Calculated properties

Crystal	Functional	Work of separation [J/m²]	Work of adhesion (at most twice the metal's surface energy) [J/m²]	Contact angle [degrees]	Spacing [Å]
palladium(001)/C-terminated ζ-Fe2N-structured ditungsten carbide (110) stack	r²SCAN+rVV10	3.50	3.50	48	1.73